Simulation summary

r²SCAN ΔSCF gives an O atom (of a hydroxyl; neighbours In at 2.12 Å (which has 6 O), In at 2.27 Å (4 O), In at 2.48 Å (6 O); H at 0.987 Å; 0.99 Å from the defect) at interstitial H (charge -1; as a hydroxyl; nearest metals In at 2.3 Å, Zn at 2.4 Å, In at 2.5 Å, Zn at 2.5 Å and In at 2.7 Å) in a-In–Ga–Zn–O with cation ratio In:Ga:Zn = 4:1:1 (remark: a learned potential made the glass; it may ionize in a larger cell; metals trap two of the electrons, and in HSE06 such forms are almost never as stable as charge +1; without the cell's charged background, about 0.2 eV higher per unit of positive charge) an O 1s BE shift vs. mean O BE of the defect-free film of 0.72 eV.
harmonic transition-state theory on r²SCAN+rVV10//rev-vdW-DF2 gives the formation of 2 carbon adatoms from surface-bound C2 on the molybdenum (111) face (remark: the same calculation in rev-vdW-DF2 missed its lab check on barriers) a log10 of the rate constant of the forward reaction in s⁻¹ at 200 °C of -9.3, a log10 of the rate constant of the forward reaction in s⁻¹ at 300 °C of -5.4, a log10 of the rate constant of the forward reaction in s⁻¹ at 400 °C of -2.7 and a log10 of the backward rate constant in site⁻¹ s⁻¹ at 300 °C and unit coverages of 1.6.
r2SCAN gives an O atom (bonded to 2 Ga and 1 Zn; 3.04 Å from the defect) at an O vacancy holding one H (charge -1; as H on metal; the missing O was bonded to 3 Ga; nearest metals In at 1.6 Å, Zn at 1.7 Å, In at 2.6 Å, Ga at 2.7 Å and Zn at 3.9 Å) in amorphous In-Ga-Zn oxide (In:Ga:Zn = 1:2:1) (remark: such values missed their lab check; a learned potential made the glass; metals trap two of the electrons, and in HSE06 such forms are almost never as stable as charge +1) a nuclear quadrupole coupling constant C_Q of ¹⁷O of 5.59 MHz and an asymmetry parameter η of the electric field gradient tensor of 0.26.
ωB97M(2)//PBE0-D3(BJ) predicts that the gas-phase reaction TiMe2 → TiMe + Me has a bond-breaking enthalpy at 298 K of 264.2 kJ mol⁻¹.
scalar-relativistic CCSD(T) predicts that an isolated Ar⁰–Mn⁰ atom pair (lowest-energy electronic solution found, vs. two non-interacting atoms) (remark: not checked against measurements) has an E_int at R = 0.6 Å of 523.3 eV, an E_int at R = 0.7 Å of 300.9 eV, an E_int at R = 0.8 Å of 175.7 eV, an E_int at R = 0.9 Å of 110.5 eV, an E_int at R = 1 Å of 74.74 eV and an E_int at R = 1.1 Å of 50.40 eV.
PBE0-D3(BJ) predicts that gaseous TiCp2(NEt2)2 has a total dipole moment of 0.13 D, a HOMO level of -5.13 eV, a calculated HOMO–LUMO gap of 4.05 eV, a vibrational zero-point energy of 1181.3 kJ mol⁻¹, a standard entropy S° at 298 K of 640 J/(mol K) and a harmonic IR peak position of the most intense band of 823 1/cm.
a collision-limit estimate on r²SCAN-D4//PBE0-D3(BJ) predicts that the gas-phase reaction GaHEt2 → GaEt2 + H (remark: not checked against measurements) has a common logarithm of an upper bound on the high-pressure-limit rate constant in s⁻¹ at 200 °C of -19.5, a common logarithm of an upper bound on the high-pressure-limit rate constant in s⁻¹ at 300 °C of -13.2 and a common logarithm of an upper bound on the high-pressure-limit rate constant in s⁻¹ at 400 °C of -8.8.
r²SCAN+rVV10 with PBEsol's Born charges and ε∞ predicts that the 8-formula-unit anatase TiO2 supercell with 5 Hf substituted for Ti (space group P2, single quasi-random configuration, referred to ideal anatase axes with a ≤ b, one domain at 0 K, cell clamped at its stress-free size and shape) (remark: this method missed its lab check) has a lowest principal static k-value of 16.5, an intermediate principal static dielectric constant of 22.3 and a largest principal component of the total (electronic + ionic) static dielectric tensor of 23.8.
scalar-relativistic MP2 gives an isolated Rb⁰–In⁰ atom pair (lowest-energy electronic solution found, vs. two non-interacting atoms) (remark: not checked against measurements) an E_int at R = 0.4 Å of 5169.5 eV, an E_int at R = 0.45 Å of 3643.5 eV, an E_int at R = 0.5 Å of 2649.2 eV, an E_int at R = 0.6 Å of 1518.2 eV, an E_int at R = 0.7 Å of 919.5 eV and an E_int at R = 0.8 Å of 559.7 eV.
HSE06 on r²SCAN+rVV10 geometries predicts that Mn in place of Al at the 180° domain wall on (10-10) in wurtzite AlN (the zigzag inversion boundary IDB*, charge -1, one defect per 93 Å² of wall, wall moving held flat) (remark: not checked against measurements; uncorrected for its images' field, which can attract the wall) has an Ea for the wall step through the defect, easier direction of 3.037 eV, an activation energy for the domain wall to step through the defect (harder direction) of 3.267 eV, an overall DW propagation barrier across the defect site (easier direction) of 3.249 eV and an overall migration barrier of the domain wall past the defect in the harder direction of 3.267 eV.
RPBE//rev-vdW-DF2 gives ScBr3 (R-3) (remark: not checked against measurements; has imaginary modes) a formation energy from the elements (from solid Sc and Br₂ gas) of -1.72 eV/atom.
r²SCAN ΔSCF predicts that H_i-Pd_Si in Si (charge +1, atom: Si with 1 H at 1.63 Å, 3 Si at 2.32 to 2.36 Å and 1 Pd at 2.48 Å, 1.6 Å from the defect) (remark: such values missed their lab check; one k-point can split like atoms by about 0.3 eV; the frozen core may make Si's shifts 10 to 20% too large; less sure, as charge may have moved towards the hole) has a final-state relaxation contribution to the Si 2p BE shift from the perfect-lattice value of -0.03 eV.
r²SCAN + T-matrix and Boltzmann transport gives Sr on Si's site in 4H-SiC (P63mc) (4H polytype, quasi-cubic (k) Si site, charge -2, no free-carrier scattering, averaged over directions) (remark: this method missed its lab check on dopants that give free carriers; the defect's scattering is probably a little low; may not be converged in the phonon mesh; rough, as it's largely extrapolated to long waves) a kL (300 K, defect conc. 1e21 cm⁻³) of 45.9 W m-1 K-1.
LAK on r²SCAN geometries gives an O atom (bonded to 3 In and 1 Ga; 2.97 Å from the defect) at an O vacancy holding one H (charge +1; as H on metal; the missing O was bonded to 2 In and 2 Ga; nearest metals In at 2.0 Å, Ga at 2.3 Å, In at 2.3 Å, Ga at 2.4 Å and In at 2.9 Å) in a-In–Ga–Zn–O with cation ratio In:Ga:Zn = 3:2:1 (remark: such values missed their lab check; a learned potential made the glass) a nuclear quadrupole coupling constant C_Q of ¹⁷O of 1.84 MHz.
optB88-vdW//rev-vdW-DF2 predicts that adsorbed CH3CCH on Hf/N-terminated HfN(100) (remark: the same calculation in rev-vdW-DF2 missed its lab check; the program warned about an electronic state) has an energy of adsorption (negative = exothermic) of -1.84 eV and a formation energy w.r.t. CH4(g) + H2(g) of 2.93 eV.
rev-vdW-DF2 gives H loss from hfac* to give CF3C(O)CC(CF3)O* and H* on the (111) surface of rhodium (hfac: hexafluoroacetylacetonate) (remark: not checked against measurements) a ΔrE for separately adsorbed species of 0.19 eV.
PBE0-D3(BJ) predicts that the gas-phase reaction ZnMe(NEt2) → ZnHMe + EtN=CHMe (remark: not checked against measurements) has a Δ‡H at 298 K (one step) of 166.6 kJ mol⁻¹ and a one-step activation entropy at 298 K and 1 bar of 2 J/(mol K).
transition-state theory on RPBE with r²SCAN+rVV10's prefactor gives an Al self-adatom on Al(110) (remark: the same calculation in r2SCAN+rVV10 missed its lab check on barriers; the prefactor is assumed, and may be tenfold off) a surface exchange rate per path for the adatom at 25 °C of 5300 s⁻¹, a surface exchange rate per path for the adatom at 100 °C of 330000 s⁻¹, a surface exchange rate per path for the adatom at 250 °C of 3.7e+07 s⁻¹ and a surface exchange rate per path for the adatom at 400 °C of 5.1e+08 s⁻¹.
HSE06 ΔSCF on r²SCAN+rVV10 geometries predicts that a Hf atom (in Cl2HHfO; bonded to O and 2 Cl, and to 3 O of the surface) of the adsorbed product of the step O-HfCl3* + H2O → O-HfCl2(OH)* + HCl (earlier: HfCl4 binds at O-H and loses Cl as HCl) on hydroxylated m-HfO2(-111) with terminal and bridging OH coverages of 2.3 and 2.3 nm⁻² (surface coverage 0.76 nm⁻²) (remark: not checked against measurements; the product may have lower forms; less sure for a transition metal in a compound) has a Hf 4f7/2 binding energy shift relative to Hf bonded to 4 Cl in gas-phase HfCl4 of -2.40 eV.
B2GP-PLYP-D3(BJ)//ωB97X-D3(BJ) gives cleavage of the TiClBr2–Cl bond in gas-phase TiCl2Br2 (remark: not checked against measurements) a bond strength (BDE, 0 K) of 4.09 eV.
PBE0-D3(BJ) on r²SCAN+rVV10 geometries gives the reaction Si-CH3 + NH3 → Si-NH2 + CH4 of one molecule with one Si-CH3 bond in non-crystalline SiC hydrogenated to 42 at.% H (cell formula Si40C44H60) (single typical site, bond length 1.89 Å, first shell of target Si: 4 C, of leaving C: 3 H and 1 Si, angles to the bond at C: 111°, 111°, 112°) (remark: the same calculation in r2SCAN+rVV10 missed its lab check on reaction energies; the glass is a bond-switching model) a reaction energy E_rxn (w.r.t. the isolated molecule and bare glass, by-product outgassed, negative if downhill) of -0.66 eV.
r²SCAN + Boltzmann transport with a constant mean free path predicts that D011 NiAl3 (r2SCAN-relaxed structure, c < a < b) (remark: this method missed its lab check; a component's sign depends on the scattering that is assumed) has an ordinary low-field Hall coefficient RH for B ∥ a at 295 K (negative for electrons) of 6.73 ×10⁻¹⁰ m³/C, a weak-field ordinary Hall coefficient at 295 K with the magnetic field along the b axis of 1.92 ×10⁻¹⁰ m³/C, a weak-field ordinary Hall constant at 295 K for a c-axis field (positive if hole-like) of 3.29 ×10⁻¹⁰ m³/C and an ordinary Hall effect (OHE) coefficient averaged over orientations at 295 K (weak field, negative for electrons) of 3.98 ×10⁻¹⁰ m³/C.
ωB97M-V without VV10//ωB97X-D3(BJ) gives gaseous ZrClI (name: chloroiodozirconium) (remark: not checked against measurements) a mean static electronic polarizability ⟨α⟩ of 16.5 Å3.
RPBE//rev-vdW-DF2 gives the (101) surface of NbAl3 (I4/mmm) (outer planes as cut: Al/Al/Nb/Al at depths of 0.0/0.9/1.8/2.6 Å, axes: 3.8 × 3.8 × 8.6 Å) (remark: not checked against measurements) a surface energy γ (at mid-range chemical potentials) of 1.77 J m⁻².
ωB97X-D3(BJ) gives the reactant complex of the gas-phase ligand exchange ZnCl2 + SiH3N(CH3)2 → Zn(N(CH3)2)Cl + SiH3Cl (singlet) a r(Zn–Cl) of the scissile bond of 2.15 Å, a Zn-Cl MBO (bond broken on reaction) of 0.98, a r(Si–N) of the scissile bond of 1.79 Å, a Si-N MBO (bond broken on reaction) of 0.90, a Zn-N bond distance (bond that forms during the reaction) of 2.10 Å and a Mayer bond order of the Zn–N bond formed in the reaction of 0.40.
rev-vdW-DF2//r²SCAN+rVV10 gives the etch step (*Si)2(*SiH)GeF + HF(g) + H2O(g) → (*Si)2GeF2 + *SiH2 + H2O(g) (HF breaking the Ge-Si dimer bond, with H2O as the proton's relay) on Si0.5Ge0.5(100)-(2×1) slab with every dimer atom bonded to a single H (Ge site with initial d(Ge–F) = 1.76 Å and d(Ge–Si) = 2.40, 2.41, 2.45 Å, 1.22 nm² supercell) (remark: r2SCAN+rVV10 missed its lab check on barriers; one random arrangement of the alloy) a forward activation barrier starting from the adsorbed reactant of 1.47 eV, a relative energy of the transition state, with the separated reactants as zero of 0.57 eV and a reverse barrier height referenced to the adsorbed products of 1.48 eV.
PBE0-D3(BJ)/SMD//B3LYP-D4 with no outer waters predicts that the complexation reaction [MoO(OH)3(H2O)] + NH2OH ⇌ [MoO(NH2OH)(OH)3] + H2O in aqueous medium (ligand, in any protonation state: hydroxylamine) (remark: not checked against measurements, and ωB97M-V/SMD's mean absolute error on binding constants is 8.1 log units) has a logarithmic equilibrium constant log K at 25 °C of 7.1.
r²SCAN on r²SCAN+rVV10 geometries gives a C atom (bonded to 3 H and N; one of 3 alike) of intact adsorbed AlH3(NMe3) on Ru(0001) slab with an ordered (2×2) overlayer of O adatoms in threefold hcp positions (¼ monolayer) (surface coverage 0.99 nm⁻²) (remark: at best metastable, as a reacted form is lower; the hole is probably overscreened in this small cell) a Bader charge of C with the core hole (hole charge included) of -0.79 e and a Bader electrons gained by the adsorbate upon core-hole creation (overestimates the charge transfer) of 0.25.
r²SCAN+rVV10//rev-vdW-DF2 predicts that the elementary step cyclo[C(O)CHCHCHCHCHCHCH]* + O* -> cyclo[C(O)CCHCHCHCHCHCH]* + OH* on the Cu(111) surface (remark: not checked against measurements) has a ΔrE for separately adsorbed species of 0.31 eV.
r²SCAN+rVV10 predicts that polar orthorhombic (Pca21) Hf0.5Zr0.5O2 with Y on 12.5% of the cation sites and compensating vacancies on 3.12% of the O sites ((111) film at -2% biaxial strain, one quasi-random Hf14Zr14Y4O62 cell, single domain, axis 1 the long one and 3 along the polarization as counted from fluorite) (remark: not checked against measurements) has an e33 of -1.08 C/m², an e31 of -0.18 C/m², an e32 of -1.14 C/m², an e15 of 0.17 C/m² and an e24 of 0.72 C/m².
r²SCAN+rVV10 gives a parallel H-MoTe2 bilayer switching from AbA BcB to AbA CaC stacking by interlayer sliding (biaxially strained by +1%, stacking written from the bottom layer up, anion sites capitalized) (remark: not checked against measurements) a max. interlayer shear stress of 432 MPa, a monolayer (1L) 2D stiffness C11 of 84.5 N/m and a monolayer (1L) 2D stiffness C12 of 20.0 N/m.
r²SCAN+rVV10 predicts that Al(NMe2)3 adsorbed on bare anatase TiO2(101) (coverage 0.86 per nm², intact) (remark: the gap nearly closes, so it's sensitive to the cell and method; at best metastable, as a reacted form is lower in r2SCAN+rVV10) has a slab deformation energy of 2.01 eV, a deformation energy of the adsorbate of 3.11 eV, an interaction energy between the distorted adsorbate and distorted surface of -8.27 eV and an Ec^nl contribution to E_ads of -0.87 eV.